Simulation summary

* monoclinic Ni2VPO7 (space group Cm, #8), neutral antisite vanadium on the Ni sublattice, 33-atom cell: r2SCAN net magnetic moment of the simulation cell (spin only) 13 μ_B, maximum site-projected spin moment 1.695 μ_B